Ba₂Rh intermetallic (No. 164), (112̄0) face, 6.6 Å thick film by GGA-PBEsol -> electron work function 2.27 eV
Sc4AuGa3 (P4/mmm), (110) surface, 4.7 Å film by r²SCAN -> electron work function 3.84 eV
Hf₂Ti₃CN₄(110) (No. 107), 4.4 Å thick film by GGA-PBEsol -> electron work function 2.88 eV
Sc₈RuCu₂ intermetallic (No. 12), (110) face, 13.4 Å thick film by r²SCAN -> electron work function 3.17 eV
SrCaAg₂ intermetallic, (110)-cut slab, ~11 Å thick, outermost Ca replaced by Y by r²SCAN -> electron work function 2.75 eV
nickel boride Ni₂B (No. 225), (111) face, 8.3 Å thick film by r²SCAN -> electron work function 4.63 eV
zirconium gallium carbide Zr₂GaC (No. 166), (112̄0) face, 9.9 Å thick film by OFR2 -> electron work function 3.20 eV
manganese nickel nitride MnNiN₂ (No. 122), (110) face, 7.5 Å thick film by HSE -> electron work function 5.11 eV